We ran transition-state theory on optB88-vdW//r²SCAN+rVV10 on the reaction [C6H5O]* + MoO2Cl2 → Cl* + [C6H5O]MoO2Cl at a full inhibitor layer of phenol (bound by phenol + OH* → C6H5O* + H2O; 4.1 per nm²), less one molecule per cell, on amorphous SiO2 surface with an OH density of 4.1 nm⁻² (1.45 nm² cell, gas at 10 Pa) (remark: not checked against measurements; one patch of a glass that a learned potential made; the slab has a lower form; with estimated vibrations) and found that its log10 of the net rate per site in s⁻¹ at 250 °C, ignoring competing reactions is -13.0, its log10 of the net rate per site in s⁻¹ at 400 °C, ignoring competing reactions is -10.3 and its log10 of the net rate per site in s⁻¹ at 550 °C, ignoring competing reactions is -8.6. When the reaction Ru(EtCp)2 → C14H17Ru* + H* (by C-H scission; Ru(EtCp)2 = bis(ethylcyclopentadienyl)ruthenium) at a full inhibitor layer of butyltrihydroxysilane (bound by Si(nBu)(OH)3 → SiC4H11O3* + ½ H2; 5.4 per nm²), less one molecule per cell, on clean Cu(111) (1.48 nm² cell, gas at 10 Pa) is calculated with transition-state theory on r²SCAN+rVV10 (remark: not checked against measurements; a higher saddle may lie on the way; an unconfirmed saddle; assumes that the H is carried off; the inhibitors move aside, over an unknown barrier; the reference layer relaxed to a lower form; with estimated vibrations), the log10 of the net rate per site in s⁻¹ at 150 °C, ignoring competing reactions is -26.6, the log10 of the net rate per site in s⁻¹ at 250 °C, ignoring competing reactions is -21.6 and the log10 of the net rate per site in s⁻¹ at 350 °C, ignoring competing reactions is -18.2. We ran transition-state theory on ωB97M-V//r²SCAN+rVV10 on the reaction O-H* + HfI4 → O-HfI3* + HI at a full inhibitor layer of (dimethylamino)trimethylsilane (bound by SiMe3(NMe2) + H* → SiC3H9* + C2H7N; 2.5 per nm²) on amorphous HfO2 surface with an OH density of 6.7 nm⁻² (1.19 nm² cell, gas at 10 Pa) (remark: not checked against measurements; one patch of a glass that a learned potential made; with estimated vibrations) and found that its log10 of the net rate per site in s⁻¹ at 250 °C, ignoring competing reactions is -1.4 and its log10 of the net rate per site in s⁻¹ at 350 °C, ignoring competing reactions is -1.3. We ran transition-state theory on optB88-vdW//r²SCAN+rVV10 on the reaction [C4H9S]* + Ru(cymene)(chd) → [C4H9S]Ru(cymene)* + chd (Ru(cymene)(chd) = (1,3-cyclohexadiene)(p-cymene)ruthenium) at a full inhibitor layer of butanethiol (bound by BuSH → C4H9S* + ½ H2; 5.6 per nm²), less one molecule per cell, on clean TiN(100) surface (1.78 nm² cell, gas at 10 Pa) (remark: not checked against measurements; from a constrained structure, not a true saddle; its electronic state is in doubt; the final products' energy is unknown; the reference layer relaxed to a lower form; with estimated vibrations) and found that its log10 of the net rate per site in s⁻¹ at 150 °C, ignoring competing reactions is -43.3, its log10 of the net rate per site in s⁻¹ at 250 °C, ignoring competing reactions is -35.5 and its log10 of the net rate per site in s⁻¹ at 350 °C, ignoring competing reactions is -30.2. When the reaction Hf(MeCp)2Me2 → Hf(MeCp)Me2* + MeCp* (Hf(MeCp)2Me2 = dimethylbis(methylcyclopentadienyl)hafnium) at a full inhibitor layer of acetic acid (bound by AcOH → C2H3O2* + ½ H2; 7.4 per nm²) on bare W(110) (1.48 nm² cell, gas at 10 Pa) is calculated with transition-state theory on optB88-vdW//r²SCAN+rVV10 (remark: not checked against measurements; a surface atom is drawn up, over an unknown barrier; from a constrained structure, not a true saddle; its electronic state is in doubt; the final products' energy is unknown; the inhibitors move aside, over an unknown barrier; with estimated vibrations), the log10 of the net rate per site in s⁻¹ at 150 °C, ignoring competing reactions is -104.2, the log10 of the net rate per site in s⁻¹ at 250 °C, ignoring competing reactions is -84.9 and the log10 of the net rate per site in s⁻¹ at 350 °C, ignoring competing reactions is -71.8. When the reaction [C6H4FN]H* + Ru(EtCp)2 → [C6H4FN]Ru(EtCp)* + EtCpH (Ru(EtCp)2 = bis(ethylcyclopentadienyl)ruthenium) at a full inhibitor layer of FC6H4NH2 (bound by FC6H4NH2 → C6H5NF* + ½ H2; 2.5 per nm²) on clean Ru(0001) (1.57 nm² cell, gas at 10 Pa) is calculated with transition-state theory on optB88-vdW//r²SCAN+rVV10 (remark: not checked against measurements; with estimated vibrations), the log10 of the net rate per site in s⁻¹ at 150 °C, ignoring competing reactions is -16.7, the log10 of the net rate per site in s⁻¹ at 250 °C, ignoring competing reactions is -13.8 and the log10 of the net rate per site in s⁻¹ at 350 °C, ignoring competing reactions is -11.8.